HISS run on Ag3 Al1 O6 Sc2 [C2/m] (remark: doubtful: it includes the strain energy of another functional's geometry) finished: energy of mixing ΔE_mix (reference states: AgAlO2 and AgScO2, both in space group R-3m) = 28.02 meV atom⁻¹